DFT results

PBE+D3 predicts that Al_Ge in GeCu2O4 (Fddd) (1 in 4) (remark: doubtful: it includes the strain energy of another functional's geometry) has a ΔE_sub of -2.88 eV. GGA-PBEsol gives the (100) surface of rutile VO2 (P42/mnm) (6.8 Å film) a mean NN distance of 1.829 Å, a vertical distance between the film's topmost and bottommost nuclei of 6.492 Å and a minimum distance between any two atoms of 1.776 Å. GGA-PBEsol gives WLi4O4(101) (I4/m) (5.8 Å film) a mean NN distance of 1.905 Å, a vertical distance between the film's topmost and bottommost nuclei of 4.877 Å and a minimum distance between any two atoms of 1.868 Å. GGA-PBEsol predicts that the (11-20) surface of ScCu2N2I (P-6m2) (6.5 Å film) has a surface energy γ of 0.59 J/m². SevenNet-l3i5 (machine-learned potential) gives NbP(11-20) (P-6m2) (6.6 Å film) a surface energy γ of 2.11 J/m². GGA-PBEsol gives Al3GaIn3As7 (Cm) a lattice parameter a of 7.165 Å, a b-axis length of 4.136 Å and a c of 23.81 Å. DFT-LDA gives TiSiO4 (Cmmm) an electron effective mass m* of 0.81 m0. optB88-vdW gives MoWTe2S2 (P3m1) a V/N of 22.2 Å³ per atom. GGA-PBEsol gives neutral Li_i in zinc blende ZnO (32-atom cell) a maximum host-atom displacement Δr_max of 0.144 Å. DFT-LDA predicts that In2Al2PAs3 (Cm) has a V/N of 24.0 Å³ per atom. GGA-PBEsol predicts that O substituting for N (next to 3 Hf and 3 Nb) in Hf2Zr2NbN5 (R3m) (1 in 20) (remark: doubtful: it includes the strain energy of another functional's geometry) has a ΔE_sub of -0.93 eV. PET-OMat-S (machine-learned potential) gives NbSiC2 (P3m1) a B_0 of 190 GPa. GGA-PBE gives a neutral Sn vacancy in HfSn3C4 (P-43m) (32-atom cell, from the pure elements) a defect formation enthalpy ΔH_f of 6.26 eV. r²SCAN gives Ga_Ni (site 3 of 3) in Ni5Co4Fe3 (Pmmm) (20% Ga) a D(E) averaged from about 0.4 eV below to about 0.4 eV above E_F of 0.663 states/eV per atom, a spin polarization near the Fermi level of -58.98 %, a M_tot per cell of 18.04 μB and a highest spin moment of any atom of 3.027 μB. GGA-PBE gives Hf_Ti (14-fold site) in NbTi5 (P6/mmm) (1 in 30) a ΔE_sub of 0.06 eV. GGA-PBEsol gives Ca_Y (site 3 of 3) in GaAl2In2Y3N8 (Cm) (1 in 6) a lattice parameter a of 21.20 Å, a b-axis length of 3.197 Å, a c of 5.645 Å, an average distance from the dopant site to its 6 nearest neighbors of 2.368 Å and a volume change per atom of -0.259 %.